Calculated properties

According to DFT-HSE06, a neutral Cl monovacancy (V_{Cl}) (next to 3 Cd) in a sheet of MgCd₂Cl₆ (magnesium cadmium chloride) (27-atom cell, from the pure elements) has a ΔEf of 3.46 eV.

At the DFT-r2SCAN level, neutral antisite Sc on the Al sublattice (Sc_{Al}) in YSc₂Al intermetallic [P4/mmm, no. 123] (32-atom cell, from the pure elements) shows a ΔEf of 1.64 eV.

At the PET-OMat-S+D3(BJ) (machine-learned potential) level, neutral antisite S on the Se sublattice (S_{Se}) in Rb₂Cd₂SSe₂ [C2/m, no. 12] (28-atom cell, from the pure elements) shows a ΔEf of -0.14 eV.

At the optPBE-vdW level, a neutral Mo self-interstitial (Moᵢ) in Mo₃N₂ (molybdenum nitride) [C2/c, no. 15] (30-atom cell, Mo-rich) (remark: doubtful: it includes the strain energy of another functional's geometry) shows a ΔEf of 6.76 eV.

At the DFT-r2SCAN level, a neutral Ru monovacancy (v_{Ru}) (site 2 of 3) in V₂Mn₃Ru₃ intermetallic [R3m, no. 160] (32-atom cell, from the pure elements) (remark: doubtful) shows a ΔEf of 1.88 eV.

At the DFT-HSE06 level, a neutral W monovacancy (V_{W}) (site 2 of 2) in TaW₂CrN₄ (tantalum tungsten chromium nitride) [P1, no. 1] (32-atom cell, from the pure elements) (remark: doubtful: it includes the strain energy of another functional's geometry) shows a ΔEf of -1.29 eV.

According to DFT (LDA), a neutral Te monovacancy (V_{Te}) (site 3 of 3) in Hf₅Se₇Te₃ [P3m1, no. 156] (45-atom cell, from the pure elements) (remark: doubtful: it includes the strain energy of another functional's geometry) has a ΔEf of 2.58 eV.

At the DFT-PBEsol level, a neutral Cd monovacancy (V_{Cd}) in Cd₂Hg₃Te₅ (cadmium mercury telluride) [Cm, no. 8] (30-atom cell, from the pure elements) (remark: doubtful) shows a ΔEf of 1.99 eV.

At the PET-OMat-S (machine-learned potential) level, neutral antisite La on the Mg sublattice (La_{Mg}) in Mg₂LaCo₉ intermetallic [C2/m, no. 12] (36-atom cell, from the pure elements) shows a ΔEf of 0.11 eV.

At the SG4 level, a neutral Sb monovacancy (V_{Sb}) (site 4 of 4) in FeNiSb₆ (iron nickel antimonide) [C2/m, no. 12] (32-atom cell, from the pure elements) (remark: doubtful: it includes the strain energy of another functional's geometry) shows a ΔEf of 3.15 eV.

According to DFT-HSE06, neutral antisite Ti on the Cu sublattice (Ti_{Cu}) in TiPdCuIn intermetallic [F-43m, no. 216] (32-atom cell, from the pure elements) (remark: doubtful: it includes the strain energy of another functional's geometry) has a ΔEf of 0.47 eV.

According to r2SCAN+SOC, a neutral Sr monovacancy (V_{Sr}) (next to 6 Pt) in Sr₄Pt₃Ga intermetallic [Pmm2, no. 25] (32-atom cell, from the pure elements) (remark: doubtful: it includes the strain energy of another functional's geometry) has a ΔEf of 3.16 eV.

According to DFT-r2SCAN, neutral antisite Si on the Ge sublattice (Si_{Ge}) (next to 4 Si) in Ge₄Si₉C [Cm, no. 8] (28-atom cell, from the pure elements) (remark: doubtful: it includes the strain energy of another functional's geometry) has a ΔEf of -0.05 eV.

At the r2SCAN+rVV10 level, a neutral W-on-Ta antisite (site 1 of 3) in Ta5W3 [P4/mmm] (32-atom cell, Ta-rich) shows a ΔEf of 0.26 eV.

At the r2SCAN+SOC level, a neutral Pd monovacancy (V_{Pd}) (site 5 of 5) in WPd₁₂Sn₃ intermetallic [P4/mmm, no. 123] (32-atom cell, from the pure elements) (remark: doubtful: it includes the strain energy of another functional's geometry) shows a ΔEf of 1.11 eV.

At the rVV10 level, a neutral Cu interstitial in MoVS3Se [Pmm2] (24-atom cell, from the pure elements) shows a ΔEf of -0.27 eV.

At the MS-PBEl level, neutral antisite Zr on the In sublattice (Zr_{In}) in Zr₆PdIn intermetallic [Pm-3, no. 200] (32-atom cell, from the pure elements) (remark: doubtful: it includes the strain energy of another functional's geometry) shows a ΔEf of 1.59 eV.

At the TM level, a neutral Hf interstitial in Hf3Si2 [P4/mbm] (30-atom cell, Hf-rich) (remark: doubtful: it includes the strain energy of another functional's geometry) shows a ΔEf of 5.52 eV.

According to MACE-MPA-0 (machine-learned potential), neutral antisite Mn on the Li sublattice (Mn_{Li}) (site 1 of 2) in Li₂MnZrSe₄ (lithium manganese zirconium selenide) [P2/m, no. 10] (32-atom cell, from the pure elements) (remark: not the ground state) has a ΔEf of 1.89 eV.

At the PET-OMAD-S (machine-learned potential) level, a neutral In-on-Sb antisite in Au4InSb [P2/c] (24-atom cell, from the pure elements) shows a ΔEf of -0.50 eV.

At the DFT-HSE06 level, a neutral Zn monovacancy (V_{Zn}) (4-fold site) in Ba₂MgAu₄Zn₃ intermetallic [P-4m2, no. 115] (30-atom cell, from the pure elements) (remark: doubtful: it includes the strain energy of another functional's geometry) shows a ΔEf of 0.84 eV.

According to DFT-PBEsol, a neutral H interstitial (Hᵢ) in HfZn₈ intermetallic [I4/mmm, no. 139] (27-atom cell, Hf-rich) has a ΔEf of 0.14 eV.

At the DFT-PBEsol level, a neutral Y monovacancy (V_{Y}) (next to 2 C and 1 N) in Y₈C₃N [R-3m, no. 166] (24-atom cell, from the pure elements) shows a ΔEf of 3.38 eV.

According to DFT-r2SCAN, a neutral Pt monovacancy (V_{Pt}) (site 1 of 2) in Pt₂Ni₂Cu₂Al₉ intermetallic [P3m1, no. 156] (45-atom cell, from the pure elements) has a ΔEf of 3.36 eV.

According to DFT-r2SCAN, neutral antisite P on the Ni sublattice (P_{Ni}) (site 1 of 3) in Ca₂Ni₄ZnP₃ (calcium nickel zinc phosphide) [P-4m2, no. 115] (30-atom cell, from the pure elements) has a ΔEf of 1.87 eV.

At the DFT (LDA) level, a neutral Al monovacancy (V_{Al}) (site 2 of 3) in Ga₃Al₄BN₈ [Cm, no. 8] (32-atom cell, from the pure elements) (remark: doubtful: it includes the strain energy of another functional's geometry) shows a ΔEf of 9.37 eV.

At the r2SCAN+SOC level, a neutral C monovacancy (V_{C}) (next to 6 Ti) in Hf₂Ti₃Al₂C₃ (hafnium titanium aluminum carbide) [R-3m, no. 166] (40-atom cell, from the pure elements) (remark: doubtful: it includes the strain energy of another functional's geometry) shows a ΔEf of 3.40 eV.

At the DFT-PBEsol level, a neutral S self-interstitial (Sᵢ) in K₂AgVS₄ (potassium silver vanadium sulfide) [C2/c, no. 15] (32-atom cell, from the pure elements) (remark: doubtful: it relaxed to a cell whose proportions differ from the given one's by over 8%) shows a ΔEf of 0.89 eV.

At the PET-MAD-S 1.6 (machine-learned potential) level, a neutral Au vacancy (7-fold site) in Au7Al3 [P63mc] (40-atom cell, Al-rich) shows a ΔEf of 0.33 eV.

According to DFT-PBEsol, a neutral Hf monovacancy (V_{Hf}) in Hf₂ZrTiO₈ (hafnium zirconium titanium oxide) [C2/m, no. 12] (36-atom cell, from the pure elements) has a ΔEf of 16.94 eV.

According to DFT-HSE06, a neutral O interstitial in Sr2Sb2O2S3 [C2/m] (27-atom cell, from the pure elements) has a ΔEf of -1.05 eV.

At the DFT-PBEsol level, a neutral C interstitial (Cᵢ) in Fe₃Co₂Ni₇ intermetallic [Amm2, no. 38] (24-atom cell, from the pure elements) shows a ΔEf of 0.72 eV.